1. Sn_4 on clean GaAs(110), lowest heaped or upright form: r²SCAN+rVV10 d_min(Sn-Sn) in the cluster 2.98 Å, distance to the nearest surface Ga atom 2.66 Å, Σq_Bader over the cluster atoms 0.89 e, net Hirshfeld spin moment of the cluster 0.0 μ_B, cluster–support adhesion energy, E_adh (gas-phase cluster fixed in the adsorbed geometry as reference, positive for binding) 5.06 eV